- Ge dangling bond backed by two Si and one Ge near the interface of SiO2 on relaxed Si0.25Ge0.75(001), 1.4 Å into the Si0.25Ge0.75 from interface 1, total charge 0, reaction: Ge• + NH3 → Ge-NH2 + H: HISS (remark: one path at one site in one model; the bonds that change differ from those named; the released atom ends up bonded, not free; an end point may not be fully relaxed; not checked against measurements) energy of the transition state relative to the neutral dangling bond alone and NH3 in the gas 2.04 eV
- dangling bond of O3≡Si• type near the Si(110)/SiO2 interface, 4.3 Å into the amorphous SiO2 from interface 2, total charge 0, reaction: Si• + NH3 → Si-NH2 + H: HISS (remark: one path at one site in one model; the bonds that change differ from those named; an end point may not be fully relaxed; not checked against measurements) energy of the transition state relative to the neutral dangling bond alone and NH3 in the gas 0.42 eV, energy of the final state relative to the neutral dangling bond alone and NH3 in the gas -0.11 eV
- a Si dangling bond (backed by three O) near the interface of SiO2 on Si0.75Ge0.25(001) strained to Si, 3.6 Å into the amorphous SiO2 from interface 2, total charge 0, reaction: Si• + NH3 → Si-NH2 + H: r2SCAN+rVV10 (remark: one path at one site in one model; the bonds that change differ from those named; an end point may not be fully relaxed; not checked against measurements) energy of the transition state relative to the neutral dangling bond alone and NH3 in the gas -0.34 eV
- •Ga≡N3 defect near the interface of SiO2 on polar-face Al0.25Ga0.75N, 0.6 Å into the Al0.25Ga0.75N from interface 1, the metal face, (0001), of Al0.25Ga0.75N against SiO2, total charge 0, reaction: among the atoms of Ga• + NH3, a step that breaks N-H and forms Ga-H: HISS (remark: one path at one site in one model; a more direct path may be much lower; not checked against measurements) energy of the transition state relative to the neutral dangling bond alone and NH3 in the gas 0.20 eV